[r2SCAN+rVV10] trigonal CsCd2NpBr8 (space group P-3, #147): net spin moment = 0.33 μB/atom
[r2SCAN] orthorhombic Ti12Zn3Sb (space group Pmmm, #47): net spin moment = 0.00 μB/atom
[r2SCAN+rVV10] PbGa2NpBr8 (space group P2/m): net spin moment = 0.00 μB/atom
[r2SCAN] CeZr4S8 (space group R-3m): net spin moment = 0.00 μB/atom
[r2SCAN] rhombohedral Fe5Co2 (space group R-3m, #166): net spin moment = 2.47 μB/atom
[r2SCAN+U] monoclinic BaMgCoF7 (space group P21/c, #14): net spin moment = 0.00 μB/atom
[r2SCAN] tetragonal GdZn12 (space group I4/mmm, #139): net spin moment = 0.00 μB/atom
[r2SCAN+rVV10] monoclinic FeZnSb6 (space group C2/m, #12): net spin moment = 0.00 μB/atom